## Rh2ZrS5 (Cmcm)
PET-MAD, harmonic, on a structure that the potential relaxed and DFT didn't results
lowest zone-center optical phonon frequency (MLIP, imaginary shown as negative): 45 cm⁻¹
ω_max(Γ) (MLIP, no LO-TO splitting): 386 cm⁻¹
lowest vibrational wavenumber among modes that double the unit cell (machine-learned force field, negative when imaginary): 9 cm⁻¹
MLIP minimum phonon frequency ω_min (negative if imaginary, otherwise 0): 0 cm⁻¹
maximum phonon frequency (machine-learning potential): 387 cm⁻¹
average vibrational frequency calculated with a machine-learned force field: 227 cm⁻¹

## Y3Rh2Sb3 (P21/m)
r2SCAN results
calculated energy gap: 0.00 eV

## InVI3 (Pnma)
r²SCAN+U+rVV10 results
formation enthalpy: -0.59 eV atom⁻¹

## Zn3CoTaN4 (P-1)
r2SCAN results
remark: the magnetic order is undecided
total magnetic moment per atom: 0.22 μ_B/atom